{"compound": "As1 Fe1 K1", "space_group": "No. 129", "method": "PBEsol", "elastic constant C12 [GPa]": 0.09, "elastic constant C13 [GPa]": 11.62, "elastic constant C33 [GPa]": 13.04, "elastic constant C44 [GPa]": 2.70, "Poisson's ratio (Hill average)": 0.254}
{"compound": "Ge3 Nb2 Si5 W2", "space_group": "No. 25", "system": "neutral vacancy on the Ge sublattice (site 3 of 3), 24-atom supercell", "method": "PBEsol", "density of states within about 0.4 eV of the Fermi level [states/eV per atom]": 0.409}
{"compound": "Ca1 O2 Zn1", "space_group": "No. 62", "system": "neutral vacancy on the O sublattice (6-fold site), 32-site supercell, all Δμ = 0 relative to the elemental phases", "method": "r2SCAN+D3(BJ)-ATM", "remark": "doubtful: it includes the strain energy of another functional's geometry", "defect formation energy [eV]": 5.2}
{"compound": "Au3 Ti2", "space_group": "No. 129", "method": "r²SCAN", "net moment [μB/atom]": 0.1}
{"compound": "Ca1 Pd3 Si2", "space_group": "No. 44", "system": "Ge-on-Si substitution (site 2 of 2), 1 of 12 replaced", "method": "PBEsol", "substitution energy [eV]": 0.3}
{"compound": "Ga2 Pd1 Ru1", "space_group": "No. 225", "method": "PBEsol", "volume [Å³/atom]": 14}
{"compound": "F3 H1 Li4", "space_group": "No. 221", "method": "LDA", "theoretical widest gap near the Fermi level [eV]": 6.649, "theoretical gap between filled and empty levels [eV]": 6.649}
{"compound": "(001)-oriented In1 Li1 O6 Si2 surface", "space_group": "No. 15", "system": "5.1 Å slab", "method": "PBEsol", "electron affinity [eV]": 4.7}
{"compound": "Ge1 O4 Si1", "space_group": "No. 82", "method": "mBJ", "median energy of the optical transitions [eV]": 15.64}
{"compound": "Hf1 S3 Se3 Zr2", "space_group": "No. 146", "system": "freestanding sheet, layer number N = 1", "method": "LDA", "remark": "doubtful", "electron affinity [eV]": 5.4}
{"compound": "(100)-oriented Ba2 S2 Se2 Ta1 surface", "space_group": "No. 139", "system": "9.5 Å slab", "method": "HSEsol", "theoretical band gap [eV]": 0.0}
{"compound": "RbAlSbH", "space_group": "R3m", "method": "PBEsol", "volume [Å³/atom]": 27}
{"compound": "(100)-oriented Pb4 S3 Se2 Sn1 surface", "space_group": "No. 44", "system": "8.4 Å slab", "method": "r²SCAN", "ionization energy [eV]": 4.7}
{"compound": "Ag1 Au1 B1 In1 Se4", "space_group": "No. 82", "method": "PET-OMat-S (machine-learned potential)", "highest zone-centre vibration of the computed cell [cm⁻¹]": 512.0}
{"compound": "anti-bixbyite Zn3N2", "method": "r2SCAN+rVV10", "theoretical gap between filled and empty levels [eV]": 0.125}
{"compound": "Cu5 Ge1", "space_group": "No. 12", "method": "PBEsol", "energy of formation [eV/atom]": 0.0}
{"compound": "SrCaAuZn", "space_group": "Amm2", "method": "PET-OMAD-S (machine-learned potential)", "lowest optical phonon at the zone centre (negative if imaginary) [cm⁻¹]": 79.15}
{"compound": "Al4 S1 Se5", "space_group": "No. 8", "method": "rVV10", "hole mass (harmonic mean over directions) [m_e]": 0.530, "shear modulus (Hill average) [GPa]": 19.12, "Young's modulus (Hill average) [GPa]": 49.18, "highest zone-centre vibration of the computed cell [cm⁻¹]": 424.6, "energy of mixing from Al2S3 and Al2Se3 in the Cmc21 structure [meV/atom]": 8.901, "Poisson's ratio (Hill average)": 0.286}
{"compound": "Al1 Mg1 Sn2 Sr1", "space_group": "No. 119", "system": "Bi-on-Sn substitution, 1 of 10 replaced", "method": "r2SCAN+SOC", "remark": "doubtful: it includes the strain energy of another functional's geometry", "substitution energy [eV]": 0.0}
{"compound": "Ta3WMo8", "space_group": "Immm", "system": "(001) surface, 4.8 Å film", "method": "r²SCAN", "density of states within about 0.2 eV of the Fermi level [states/eV per atom]": 1.567}
{"compound": "As1 In3 N2", "space_group": "No. 8", "system": "neutral vacancy on the N sublattice (site 4 of 4), 36-atom supercell", "method": "HSE06", "density of states within about 0.4 eV of the Fermi level [states/eV per atom]": 0.097}
{"compound": "Ni4CuAuAl10", "space_group": "C2", "method": "EAM (force field)", "volume [Å³/atom]": 15}
{"compound": "Mg1 Nb1 Pd6", "space_group": "No. 123", "system": "neutral vacancy on the Pd sublattice (next to 4 Mg and 8 Pd), 32-site supercell, all Δμ = 0 relative to the elemental phases", "method": "PBEsol", "defect formation energy [eV]": 1.8}
{"compound": "Au6 Ba1 Ga4 Sr1", "space_group": "No. 191", "method": "r²SCAN", "density [g/cm³]": 11.03, "mean distance to the nearest neighbour [Å]": 2.800}